First-principles data

DFT-r2SCAN predicts that ZnMo2O7 (P21) has an energy of formation of -2.0 eV/atom.
DFT-r2SCAN predicts that elemental manganese (I-43m) has a net moment of 0.4 μB/atom.
band alignment (HSE06, as a correction to r2SCAN+rVV10) gives the Cu3VTe3Se (11-20) surface (R3m) (against: InP) a barrier for electrons from InP by HSE06 of 0.63 eV, a barrier for holes from InP by HSE06 of -0.99 eV and a limiting barrier from InP by HSE06 of -0.99 eV.
DFT-r2SCAN predicts that Re5Co (Cmmm) has a bulk modulus of 359 GPa.
DFT-r2SCAN predicts that NaZn4As3 (R-3m) has a shear modulus of 30 GPa and a Young's modulus of 74 GPa.
DFT-r2SCAN predicts that the Zr5Sb3N (10-10) surface (P63/mcm) has an adsorption energy of whole H2 in r2SCAN of -0.24 eV.
DFT-r2SCAN gives TiGeO4 (Cmcm) a bulk modulus of 107 GPa.
DFT-r2SCAN predicts that AgPN2 (I-42d) has an energy of formation of -0.2 eV/atom.